At the an optimally tuned hybrid (PBE-based) level, ScTaO₄ in I4̄m2 shows an optimally tuned α_SR of 25.4 % and a spread of the Wannier function used for tuning of 1.09 Å².

At the an optimally tuned hybrid (PBE-based) level, ZnIn2Se4 in I-4 shows an optimally tuned α_SR of 31.1 % and a spread of the Wannier function used for tuning of 2.61 Å².

At the an optimally tuned hybrid (PBE-based) level, wulfenite (PbMoO4) in I41/a shows an optimally tuned α_SR of 20.5 % and a spread of the Wannier function used for tuning of 1.18 Å².

At the an optimally tuned hybrid (PBE-based) level, CaGaSiN₃ in Cc shows an optimally tuned α_SR of 24.2 % and a spread of the Wannier function used for tuning of 1.53 Å².

At the an optimally tuned hybrid (PBE-based) level, tetragonal Pb₃O₄ shows an optimally tuned α_SR of 19.6 % and a spread of the Wannier function used for tuning of 4.24 Å².

At the an optimally tuned hybrid (PBE-based) level, Bi₂S₃ in P3̄m1 shows an optimally tuned α_SR of 18.4 % and a spread of the Wannier function used for tuning of 3.63 Å².

According to an optimally tuned hybrid (PBE-based), SrSO₄·2H₂O in C2/c has an optimally tuned α_SR of 41.6 % and a spread of the Wannier function used for tuning of 3.11 Å².

At the an optimally tuned hybrid (PBE-based) level, Ba₂ThP₂S in P3̄m1 shows an optimally tuned α_SR of 19.2 % and a spread of the Wannier function used for tuning of 3.88 Å².

According to an optimally tuned hybrid (PBE-based), cotunnite-type SrH2 in Pnma has an optimally tuned α_SR of 37.4 % and a spread of the Wannier function used for tuning of 1.84 Å².

At the an optimally tuned hybrid (PBE-based) level, TlGa4AsP4 in I-4 shows an optimally tuned α_SR of 25.4 % and a spread of the Wannier function used for tuning of 3.66 Å².

According to an optimally tuned hybrid (PBE-based), wurtz-stannite Li₂CdSnS₄ has an optimally tuned α_SR of 34.1 % and a spread of the Wannier function used for tuning of 1.89 Å².

According to an optimally tuned hybrid (PBE-based), Rb₂CuSb in Cmcm has an optimally tuned α_SR of 33.5 % and a spread of the Wannier function used for tuning of 4.38 Å².

According to an optimally tuned hybrid (PBE-based), SrI₂ in P3̄m1 has an optimally tuned α_SR of 50.6 % and a spread of the Wannier function used for tuning of 2.38 Å².

According to an optimally tuned hybrid (PBE-based), Rb₃YO₃ in C2/m has an optimally tuned α_SR of 25.8 % and a spread of the Wannier function used for tuning of 1.41 Å².

According to an optimally tuned hybrid (PBE-based), SrSiTeO₆ in P312 has an optimally tuned α_SR of 28.9 % and a spread of the Wannier function used for tuning of 0.92 Å².

At the an optimally tuned hybrid (PBE-based) level, Cs₂AgInCl₆ double perovskite shows an optimally tuned α_SR of 41.5 % and a spread of the Wannier function used for tuning of 1.61 Å².

According to an optimally tuned hybrid (PBE-based), TlNbWO6 in Ima2 has an optimally tuned α_SR of 19.7 % and a spread of the Wannier function used for tuning of 1.30 Å².

According to an optimally tuned hybrid (PBE-based), Hg₃Ga₄Se₉ in P1 has an optimally tuned α_SR of 29.2 % and a spread of the Wannier function used for tuning of 2.73 Å².

According to an optimally tuned hybrid (PBE-based), SnBr₃ in R3̄ has an optimally tuned α_SR of 37.3 % and a spread of the Wannier function used for tuning of 1.67 Å².

At the an optimally tuned hybrid (PBE-based) level, LaCuS₂ in P2₁/c shows an optimally tuned α_SR of 24.4 % and a spread of the Wannier function used for tuning of 0.77 Å².

According to an optimally tuned hybrid (PBE-based), Cs₂CuTaS₄ in C2 has an optimally tuned α_SR of 27.8 % and a spread of the Wannier function used for tuning of 2.64 Å².

According to an optimally tuned hybrid (PBE-based), vacancy-ordered double perovskite Rb₂PtBr₆ has an optimally tuned α_SR of 39.9 % and a spread of the Wannier function used for tuning of 3.32 Å².

According to an optimally tuned hybrid (PBE-based), KAs₂BrCl₆ in Ima2 has an optimally tuned α_SR of 38.9 % and a spread of the Wannier function used for tuning of 4.36 Å².

According to an optimally tuned hybrid (PBE-based), TaO2Cl in Cmcm has an optimally tuned α_SR of 44.0 % and a spread of the Wannier function used for tuning of 1.40 Å².

At the an optimally tuned hybrid (PBE-based) level, KCuMoS4 in I-4 shows an optimally tuned α_SR of 19.0 % and a spread of the Wannier function used for tuning of 2.42 Å².

At the an optimally tuned hybrid (PBE-based) level, AcTaO₄ in I4₁/a shows an optimally tuned α_SR of 26.1 % and a spread of the Wannier function used for tuning of 1.12 Å².

At the an optimally tuned hybrid (PBE-based) level, Ta₃O₇F in Cmm2 shows an optimally tuned α_SR of 23.8 % and a spread of the Wannier function used for tuning of 1.11 Å².

According to an optimally tuned hybrid (PBE-based), PtI2 in R-3 has an optimally tuned α_SR of 21.7 % and a spread of the Wannier function used for tuning of 1.36 Å².

According to an optimally tuned hybrid (PBE-based), RbLaHf₂O₆ in P4/mmm has an optimally tuned α_SR of 27.0 % and a spread of the Wannier function used for tuning of 1.40 Å².

According to an optimally tuned hybrid (PBE-based), LiYSiSe₄ in P2₁ has an optimally tuned α_SR of 35.6 % and a spread of the Wannier function used for tuning of 2.33 Å².

According to an optimally tuned hybrid (PBE-based), K2SnO2F2 in I4/mmm has an optimally tuned α_SR of 27.3 % and a spread of the Wannier function used for tuning of 1.03 Å².

At the an optimally tuned hybrid (PBE-based) level, SnP₂Se₆ in R3 shows an optimally tuned α_SR of 28.1 % and a spread of the Wannier function used for tuning of 3.92 Å².